| Formula | Symmetry | Theory | Cell length a [Å] | Lattice constant c [Å] | Mass per unit volume [g cm⁻³] | Average nearest-neighbor distance [Å] |
|---|---|---|---|---|---|---|
| Cs3As2Cl9 | P-3m1 | DFT-HSE06 | 7.571 | 9.089 | 3.193 | 2.697 |